DFT results

[r2SCAN+rVV10] α-cristobalite SiO2(101) with 4.9 single silanols per nm², etch step (*O)3SiCl + H2O(g) → (*O)3Si(OH) + HCl(g) (H2O replacing Cl), 1.63 nm² cell (remark: charges from the smooth valence density): net Bader charge on the Si atom involved in the reaction at the transition state = 3.22 e, net Bader charge on the Cl atom involved in the reaction at the transition state = -0.75 e, net Bader charge on the O atom involved in the reaction at the transition state = -1.48 e, net Bader charge on the H atom involved in the reaction at the transition state = 0.71 e
[r2SCAN+rVV10] amorphous Si3N4, surface groups: 4.3 NH2/nm² + 4.3 NH/nm², reaction NH2* + Hthd → thd* + NH3 (Hthd = 2,2,6,6-tetramethyl-3,5-heptanedione (enol)), 2.33 nm² surface unit cell (remark: one patch of a glass that a learned potential made; the slab has a lower form): net Bader charge of the reacting Si atom at the TS = 3.16 e, net Bader charge of the reacting N atom at the TS = -1.50 e, net Bader charge of the reacting H atom at the TS = 0.49 e